Formula, Symmetry, System, Theory, Remark, Result
PtNi3O6, R3, "neutral O vacancy (site 2 of 2), 40-atom cell", PBEsol, -, total spin moment per cell 0.000 μB; largest local spin magnetic moment μ_spin 1.203 μB
HfZrS2Te2, #12, "free-standing 2D crystal, 1 layer", r2SCAN+SOC, -, electronic DOS in a window of about ±0.2 eV centered on the Fermi energy 0.110 states/eV per atom
Bi2Pd, Fm-3m, "Mg substituting for Bi, 1 in 16", r2SCAN, -, lattice parameter a 6.770 Å; average of the 4 shortest interatomic distances from the doping site 2.890 Å; change in average atomic volume -1.591 %
La5GeSi2, #69, "neutral vacant La site (VLa) (14-fold site), 32-atom cell", r2SCAN, -, electronic DOS in a window of about ±0.4 eV centered on the Fermi energy 0.853 states/eV per atom
MgZnSSe(10-10) slab, #186, 10.4 Å film, PBEsol, -, E_surf 0.57 J/m^2
ScGa2F9, P-3m1, -, PET-MAD-S 1.6 (machine-learned potential), -, Debye temperature (elastic) 537.4 K
Ni3AuSn2Sb, #1, -, PBEsol+DMFT, -, calculated E_gap 0.00 eV
ScSeS(100) slab, #2, 11.2 Å film, HSE06, "doubtful: the k-mesh, or the interpolation on it, may be too coarse", calculated Eg^dir 1.355 eV
Ti2BN, #63, "neutral vacant N site (VN), 32-atom cell", r2SCAN, -, average nearest-neighbor outward relaxation at the defect site 0.058 Å; maximum atomic displacement in the host lattice 0.144 Å
LaCu2Zn10, #2, "neutral vacant Cu site (VCu), 26-atom cell, from the pure elements", PBEsol, -, E_form 1.16 eV
Ag5Cu2, #12, "neutral vacant Cu site (VCu), 35-atom cell, Cu-rich", HSE06, doubtful: it includes the strain energy of another functional's geometry, E_form 0.44 eV
In3GaSe3S, -, free-standing 2D crystal, HSE06, -, lattice parameter a 3.932 Å; b 6.806 Å; height difference Δz between the highest and lowest atoms 5.204 Å
AgInBi, F-43m, "(110) surface, 7.2 Å film", r2SCAN, -, vacuum work function 4.39 eV
Sn6GeSi5, #156, "neutral vacant Sn site (VSn) (site 4 of 6), 36-atom cell", r2SCAN, doubtful, total spin moment per cell 0.104 μB; largest local spin magnetic moment μ_spin 0.011 μB
LiPd2, Fd-3m, "neutral Pd vacancy, 24-atom cell, Li-rich", PET-OMAD-S (machine-learned potential), -, E_form 1.22 eV
CsTiSe2, #15, -, PBEsol, -, formation energy -1.21 eV atom⁻¹
HfCrAs, P-62m, -, HSE03, -, electronic DOS in a window of about ±0.4 eV centered on the Fermi energy 0.498 states/eV per atom
CdCN2 (cadmium cyanamide), #166, "Mn-on-Cd substitution (MnCd), 12.5% Mn", r2SCAN, -, total spin moment per cell 5 μB; largest local spin magnetic moment μ_spin 4.421 μB
LuFe4Ge2(100) slab, #136, 3.5 Å film, r2SCAN, -, electronic DOS in a window of about ±0.2 eV centered on the Fermi energy 0.753 states/eV per atom; spin polarization near the Fermi level -22.86 %; largest local spin magnetic moment μ_spin 2.809 μB
Ba5NbN4F2, Amm2, "O substituting for N (4-fold site), 1 in 16", MACE-MPA-0 (machine-learned potential), -, ΔE_sub -2.96 eV
MnRhAs, #186, -, PET-OMat-S (machine-learned potential), -, lowest zone-centre optic mode frequency (negative when imaginary) 68.65 1/cm
SmSF, #129, -, PBEsol+SOC, -, total magnetic moment per atom 1.65 μB/atom
L21 NbRu2Al, -, "Pd-on-Ru substitution (PdRu), 1 in 16", N12, -, ΔE_sub 0.96 eV
V2Ir9Cu, #123, "neutral vacant Ir site (Va(Ir)) (site 4 of 4), 48-atom cell", PBEsol, -, electronic DOS in a window of about ±0.4 eV centered on the Fermi energy 0.803 states/eV per atom
Ga4Al3N5P2, Cm, "Ge substituting for Ga (site 3 of 4), 1 in 8", PBEsol, -, calculated E_LUMO − E_HOMO 0.000 eV
Ti5V2C3, #166, -, r2SCAN, -, lattice parameter a 2.985 Å; unit-cell parameter c 49.46 Å
MgSc2SnO6(10-10) slab, #164, 8.7 Å film, mBEEF, -, ionization potential (IP) 5.79 eV
MnCuGa(10-10) slab, #189, 20.1 Å film, PBEsol, -, E_surf 1.67 J/m^2
W4ReS9Te, #8, -, r2SCAN+D3(BJ), -, electronic DOS in a window of about ±0.4 eV centered on the Fermi energy 0.244 states/eV per atom; spin polarization near the Fermi level 17.60 %; largest local spin magnetic moment μ_spin 0.620 μB
Ta12Sn3Au, #202, -, r2SCAN, -, density 15.42 g cm⁻³; average nearest-neighbour interatomic distance 2.709 Å; lattice parameter a 10.55 Å; average nearest-neighbor distance around Sn (CN = 12) 2.943 Å; average nearest-neighbor distance around Au (CN = 12) 2.962 Å
Ti2W, #164, "neutral Ti-on-W antisite (TiW), 27-atom cell, Ti-rich", PBEsol, -, E_form 0.29 eV
NiPt(001) slab, #141, 3.8 Å film, r2SCAN, -, vacuum work function 5.41 eV